Q: What does GGA-PBEsol give for CSi₃ (P4̄m2)?
A: The volumetric mass density is 2.734 g/cm³, the mean nearest-neighbour distance is 2.054 Å, the average distance d_avg from C to the 4 nearest atoms is 1.980 Å and the average distance d_avg from Si to the 4 nearest atoms is 2.177 Å.

Task: estimate the GGA-PBE result for Al₁₂As₉P₂Sb (Pm).
Answer: volumetric mass density 3.476 g/cm³, mean nearest-neighbour distance 2.453 Å, cell length a 7.014 Å, lattice parameter b 8.112 Å, c lattice constant 9.922 Å and β (conventional cell) 90.07 deg

Q: What does GGA-PBEsol give for AsB₆N₅ (P31m)?
A: The volumetric mass density is 4.148 g/cm³, the mean nearest-neighbour distance is 1.623 Å, the cell length a is 4.664 Å, the c lattice constant is 4.458 Å, the average distance d_avg from As to the 4 nearest atoms is 1.911 Å and the average distance d_avg from N to the 4 nearest atoms is 1.616 Å.

Q: What does PBE+D3(BJ) give for Cl₈NbTa (C2)?
A: The volumetric mass density is 3.836 g/cm³, the mean nearest-neighbour distance is 2.371 Å, the cell length a is 11.70 Å, the lattice parameter b is 6.780 Å, the c lattice constant is 8.163 Å and the β (conventional cell) is 131.8 deg.

Task: estimate the GGA-PBE result for Ca2Zr2SO5 (Pmn21).
Answer: volumetric mass density 4.213 g/cm³, mean nearest-neighbour distance 2.191 Å, cell length a 9.002 Å, lattice parameter b 5.727 Å, c lattice constant 5.728 Å and average distance d_avg from O to the 3 nearest atoms 2.202 Å

Task: estimate the GGA-PBEsol result for AuCaPdSi₂ (F222).
Answer: volumetric mass density 7.472 g/cm³, mean nearest-neighbour distance 2.575 Å, average distance d_avg from Pd to the 4 nearest atoms 2.487 Å and average distance d_avg from Au to the 4 nearest atoms 2.487 Å

Task: estimate the GGA-PBE result for Co₂Si₂VZr (Pmn2₁).
Answer: volumetric mass density 6.502 g/cm³, mean nearest-neighbour distance 2.393 Å, cell length a 3.695 Å, lattice parameter b 6.226 Å, c lattice constant 7.019 Å and average distance d_avg from Zr to the 11 nearest atoms 2.765 Å

Q: What does GGA-PBE give for Hf₆N₈TiZr (Cm)?
A: The volumetric mass density is 11.84 g/cm³, the mean nearest-neighbour distance is 2.250 Å, the cell length a is 6.281 Å, the lattice parameter b is 10.85 Å, the c lattice constant is 6.280 Å and the β (conventional cell) is 120.0 deg.

Q: What does r²SCAN give for As₅Au₄P (Cm)?
A: The volumetric mass density is 8.963 g/cm³, the mean nearest-neighbour distance is 2.399 Å, the cell length a is 6.138 Å, the lattice parameter b is 15.31 Å, the c lattice constant is 4.985 Å and the β (conventional cell) is 109.3 deg.

Task: estimate the GGA-PBEsol result for calcite-type CO₃Sr.
Answer: volumetric mass density 3.430 g/cm³, mean nearest-neighbour distance 1.538 Å, cell length a 5.206 Å, c lattice constant 18.27 Å and average distance d_avg from Sr to the 6 nearest atoms 2.507 Å
When CO3Sr (strontianite, Pnma) is measured, the density is 3.7 g/cm³.

Task: estimate the GGA-PBEsol result for Ni₂Rh₃Y (Cmmm).
Answer: volumetric mass density 9.502 g/cm³, mean nearest-neighbour distance 2.538 Å, cell length a 4.887 Å, lattice parameter b 8.836 Å, c lattice constant 4.168 Å and average distance d_avg from Ni to the 6 nearest atoms 2.477 Å

Q: What does GGA-PBEsol give for SnPbSi3Ge5 (P1)?
A: The volumetric mass density is 5.301 g/cm³, the mean nearest-neighbour distance is 2.455 Å, the cell length a is 5.798 Å, the lattice parameter b is 7.066 Å, the c lattice constant is 7.102 Å and the average distance d_avg from Sn to the 4 nearest atoms is 2.631 Å.

Task: estimate the GGA-PBEsol result for antiperovskite Ca₃OPb.
Answer: volumetric mass density 5.140 g/cm³, mean nearest-neighbour distance 2.602 Å, cell length a 4.805 Å and average distance d_avg from Ca to the 2 nearest atoms 2.403 Å
Measurements on it find a = 4.847 Å (antiperovskite).

Q: What does GGA-PBEsol give for V2NbN3 (P-62m)?
A: The volumetric mass density is 6.630 g/cm³, the mean nearest-neighbour distance is 1.952 Å, the cell length a is 4.985 Å, the c lattice constant is 5.513 Å and the average distance d_avg from V to the 3 nearest atoms is 1.962 Å.

Task: estimate the GGA-PBEsol result for Cs3La2LuS6 (C2/m).
Answer: volumetric mass density 4.832 g/cm³, mean nearest-neighbour distance 2.922 Å, cell length a 7.230 Å, lattice parameter b 12.52 Å, c lattice constant 8.285 Å and β (conventional cell) 106.9 deg

Q: What does GGA-PBEsol give for Al3InN4 (P-43m)?
A: The volumetric mass density is 4.496 g/cm³, the mean nearest-neighbour distance is 1.942 Å, the cell length a is 4.531 Å, the average distance d_avg from In to the 4 nearest atoms is 2.109 Å and the average distance d_avg from Al to the 4 nearest atoms is 1.918 Å.

Q: What does GGA-PBEsol give for H₄K₂Pd (I4/mmm)?
A: The volumetric mass density is 2.495 g/cm³, the mean nearest-neighbour distance is 1.979 Å, the cell length a is 5.760 Å, the c lattice constant is 7.567 Å and the average distance d_avg from K to the 8 nearest atoms is 2.807 Å.

Q: What does GGA-PBEsol give for CdHg₃Te₄ (P4̄3m)?
A: The volumetric mass density is 7.363 g/cm³, the mean nearest-neighbour distance is 2.818 Å, the cell length a is 6.512 Å, the average distance d_avg from Cd to the 4 nearest atoms is 2.815 Å and the average distance d_avg from Hg to the 4 nearest atoms is 2.821 Å.

Q: What does GGA-PBE give for Al4P3Sb (Amm2)?
A: The volumetric mass density is 2.914 g/cm³, the mean nearest-neighbour distance is 2.423 Å, the cell length a is 4.017 Å, the lattice parameter b is 8.049 Å, the c lattice constant is 11.37 Å and the average distance d_avg from P to the 4 nearest atoms is 2.423 Å.

Task: estimate the GGA-PBEsol result for Al₃BNP₃ (Amm2).
Answer: volumetric mass density 2.677 g/cm³, mean nearest-neighbour distance 1.962 Å, cell length a 3.452 Å, lattice parameter b 7.104 Å, c lattice constant 10.05 Å and ⟨d_NN⟩ for Al 1.947 Å

Q: What does r²SCAN give for Cl₄CsK₂Na (Amm2)?
A: The volumetric mass density is 2.395 g/cm³, the mean nearest-neighbour distance is 3.020 Å, the cell length a is 6.071 Å, the lattice parameter b is 4.112 Å, the c lattice constant is 20.88 Å and the average distance d_avg from Cs to the 8 nearest atoms is 3.533 Å.

Q: What does GGA-PBE give for GaIn₃Se₆ (R3)?
A: The volumetric mass density is 5.757 g/cm³, the mean nearest-neighbour distance is 2.668 Å, the cell length a is 6.909 Å, the c lattice constant is 18.59 Å and the average distance d_avg from Se to the 4 nearest atoms is 2.766 Å.
Experimentally, Ga0.5In1.5Se3 (alloy, β-In2Se3 type) has a density of 5.42 g/cm³ (X-ray density).

Task: estimate the LDA result for B2 MoTa.
Answer: volumetric mass density 14.43 g/cm³, mean nearest-neighbour distance 2.746 Å, average distance d_avg from Mo to the 8 nearest atoms 2.746 Å and average distance d_avg from Ta to the 8 nearest atoms 2.746 Å

Q: What does r²SCAN give for FeTeSe (Pmn21)?
A: The volumetric mass density is 7.721 g/cm³, the mean nearest-neighbour distance is 2.448 Å, the cell length a is 3.744 Å, the lattice parameter b is 5.011 Å, the c lattice constant is 6.016 Å and the average distance d_avg from Te to the 3 nearest atoms is 2.506 Å.

Task: estimate the r²SCAN result for LiCa3MgB3N6 (R-3m).
Answer: volumetric mass density 2.652 g/cm³, mean nearest-neighbour distance 1.720 Å, cell length a 10.02 Å, c lattice constant 5.790 Å, average distance d_avg from Ca to the 6 nearest atoms 2.547 Å and average distance d_avg from Mg to the 6 nearest atoms 2.342 Å

Task: estimate the LDA result for BaSrZrTiO6 (F-43m).
Answer: volumetric mass density 5.891 g/cm³, mean nearest-neighbour distance 2.139 Å, cell length a 8.035 Å, average distance d_avg from Ba to the 12 nearest atoms 2.841 Å and average distance d_avg from Sr to the 12 nearest atoms 2.841 Å

Q: What does GGA-PBEsol give for In₃N₄Nb (Pm3̄m)?
A: The volumetric mass density is 8.363 g/cm³, the mean nearest-neighbour distance is 2.305 Å, the cell length a is 4.610 Å, the average distance d_avg from In to the 6 nearest atoms is 2.305 Å and the average distance d_avg from Nb to the 6 nearest atoms is 2.305 Å.

Task: estimate the GGA-PBEsol result for Ag₂Al₆Nb₄Si₃Zn (Pmm2).
Answer: volumetric mass density 6.019 g/cm³, mean nearest-neighbour distance 2.627 Å, cell length a 3.710 Å, lattice parameter b 7.454 Å, c lattice constant 8.967 Å and average distance d_avg from Zn to the 12 nearest atoms 2.817 Å

Q: What does GGA-PBE give for SbAsTa2O8 (Pnn2)?
A: The volumetric mass density is 6.824 g/cm³, the mean nearest-neighbour distance is 1.916 Å, the cell length a is 5.577 Å, the lattice parameter b is 11.90 Å, the c lattice constant is 5.036 Å and the average distance d_avg from As to the 2 nearest atoms is 1.829 Å.

Task: estimate the GGA-PBEsol result for Al₂CdO₄ (Cmcm).
Answer: volumetric mass density 5.739 g/cm³, mean nearest-neighbour distance 1.954 Å, cell length a 2.884 Å, lattice parameter b 9.511 Å, c lattice constant 9.722 Å and average distance d_avg from Cd to the 6 nearest atoms 2.317 Å

Q: What does GGA-PBEsol give for HfZrTi2O8 (C2)?
A: The volumetric mass density is 5.368 g/cm³, the mean nearest-neighbour distance is 1.935 Å, the cell length a is 10.04 Å, the lattice parameter b is 5.520 Å, the c lattice constant is 5.511 Å and the β (conventional cell) is 90.64 deg.

Q: What does GGA-PBEsol give for Ga₂GeNa₂O₁₂Si₃ (P1)?
A: The volumetric mass density is 4.111 g/cm³, the mean nearest-neighbour distance is 1.749 Å, the cell length a is 5.335 Å, the lattice parameter b is 6.510 Å, the c lattice constant is 6.553 Å and the average distance d_avg from Si to the 4 nearest atoms is 1.641 Å.